* K2In2SnO6 in C2/m, No. 12: perturbation theory (r2SCAN) AMSET input high-frequency relative permittivity 3.3
* KScO2 in P63/mmc, temperature: 300, carriers: electrons, doping: 19: r²SCAN AMSET input high-frequency relative permittivity 3.6, static permittivity entered in the AMSET transport calculation 15.1, effective polar phonon energy 69 meV, P-wave modulus M as provided to AMSET 198 GPa
* Li2Ca2Se3 in R-3m, No. 166, temperature: 300, bands: hse06, carriers: holes, doping: 19: perturbation theory (r2SCAN) AMSET input high-frequency relative permittivity 4.7
* wolframite-type InTaO4, temperature: 300, bands: hse06, carriers: holes, doping: 19: perturbation theory (r2SCAN) AMSET input high-frequency relative permittivity 4.5
* ThH2I2 in P-3m1, No. 164, temperature: 300, carriers: holes, doping: 19: r²SCAN AMSET input high-frequency relative permittivity 5.9
* Be2PdS3 in P-4m2: perturbation theory (r2SCAN) AMSET input high-frequency relative permittivity 7.3
* monoclinic NaSbS2 in C2/c, temperature: 300, bands: hse06, carriers: holes, doping: 19: perturbation theory (r2SCAN) AMSET input high-frequency relative permittivity 6.9
* GeSeS in Cc, No. 9, temperature: 300, bands: hse06, carriers: holes, doping: 19: perturbation theory (r2SCAN) AMSET input high-frequency relative permittivity 5.9
* delafossite CuScO2 in R-3m, No. 166, temperature: 300, bands: hse06, carriers: holes, doping: 19: perturbation theory (r2SCAN) AMSET input high-frequency relative permittivity 5.5
* BeAl2O4 in Pnma, temperature: 300, bands: hse06, carriers: holes, doping: 19: perturbation theory (r2SCAN) AMSET input high-frequency relative permittivity 3.0
* CuBe2BS4 in Pc, No. 7, temperature: 300, carriers: holes, doping: 19: r²SCAN AMSET input high-frequency relative permittivity 6.1, static permittivity entered in the AMSET transport calculation 7.8, effective polar phonon energy 74 meV, P-wave modulus M as provided to AMSET 198 GPa
* Ba2AsI in R-3m, No. 166: perturbation theory (r2SCAN) AMSET input high-frequency relative permittivity 5.5
* Ruddlesden-Popper Ba2SnO4 in I4/mmm, temperature: 300, carriers: electrons, doping: 19: r²SCAN AMSET input high-frequency relative permittivity 4.0, static permittivity entered in the AMSET transport calculation 17.4, effective polar phonon energy 50 meV, P-wave modulus M as provided to AMSET 185 GPa